Computed values

Within PBEsol with a finer k-mesh on r2SCAN+rVV10 geometries, a RhAl(001)/PbZr<sub>0.5</sub>Ti<sub>0.5</sub>O<sub>3</sub>(001)/RhAl(001) capacitor (P4mm film, Rh-terminated electrodes) under short-circuit boundary conditions (16 cation planes thick, ending in (Zr,Ti)O2 below and PbO above, ordered alloy, CsCl-type RhAl strained to fit the film, abrupt single-domain model, polarized toward the top interface) (remark: the same calculation in HSE06 missed its lab check; the electrode is strained by up to 5.2%) is found to have an electron barrier (interface that the polarization points away from) of 1.30 eV, an electron barrier (interface that the polarization points toward) of 0.83 eV, a hole barrier (interface that the polarization points away from) of 1.10 eV and a hole barrier (interface that the polarization points toward) of 1.57 eV.
The Si–Zr complex (Si<sub>Hf</sub>–Zr<sub>Hf</sub>) in monoclinic hafnium(IV) oxide (charge -1, spin 1/2, about C1 symmetry, nucleus: Zr with 7 O at 2.09 to 2.22 Å, part of the defect, 3.33 Å from the atom with the most spin) was studied in DD-PBE0 on HSE06 geometries, where its quadrupole coupling eQVzz/h of ⁹¹Zr equals 34.1 MHz and its net spin on the atom (in its Voronoi cell) equals 0.008 electrons.
The reaction Zn-O + NH3 → Zn-NH2 + H-O of one molecule with one Zn-O bond in a-InGaZnO<sub>4</sub> (one 1.97-Å bond chosen as typical, the Zn under attack bonded to 5 O, the departing O to 1 Ga, 1 Zn and 1 In at 99° and 126° to that bond) was studied in r2SCAN on r2SCAN+rVV10 geometries (remark: barely checked against measurements; a learned potential made the glass; other bonds change too; probably about 0.2 eV too low, to judge by coupled cluster on molecules; the search is unsure in glasses with a metal; includes the molecule's move from another atom, where it may react more easily; the attacked bond doesn't fully break), where its activation barrier (from the molecule's lowest state beside the bond) equals 1.23 eV.
Within r2SCAN ΔSCF on HSE06 geometries, a Zr atom (bonded to 6 O at 1.97 to 2.48 Å; 2.2 Å from the defect's centre; 1.5 Å into the orthorhombic Hf0.5Zr0.5O2 from the interface) at an O vacancy with added 2 H (charge +4; 0.7 Å into the amorphous SiO2 from the interface) in a stack of orthorhombic Hf<sub>0.5</sub>Zr<sub>0.5</sub>O<sub>2</sub>(100) slab supported on non-crystalline SiO<sub>2</sub> (remark: atoms' shifts narrowly missed their lab check; one small model of the interface; the alloy is an ordered stand-in; the passivant doesn't stay bonded at the defect; a final state kept from drawing electrons into an empty level) is found to have a core-level Zr 3d binding-energy shift (relative to the same atom without the defect) of 1.83 eV.